{"formula": "Ge_Ru substitutional defect in amorphous Ru₇₂B₂₈", "case": "averaged over sites", "xc": "RPBE on r2SCAN geometries", "remark": "not checked against measurements; a learned potential made the glass; some hops end in hardly any well; some hops don't start from their lowest state; only 2 sites gave a value; sites were chosen for an easy hop of the host's atom", "barrier to jump into a neighbouring Ru vacancy [eV]": 0.64}
{"formula": "corundum (Al₂O₃)", "case": "defect pair of a substitutional La impurity at the Al site and a substitutional Zr impurity at the Al site, charge +2, spin 1/2, about C1 symmetry, nucleus: Al with 6 O at 1.78 to 2.03 Å, 1.97 Å from the atom with the most spin", "xc": "PBEsol on HSE06 geometries", "remark": "the isotropic part lacks core polarization", "²⁷Al isotropic hyperfine coupling constant [MHz]": -11.2, "axial part b of the aluminum-27 hyperfine interaction (A∥ = A_iso + 2b) [MHz]": 0.63}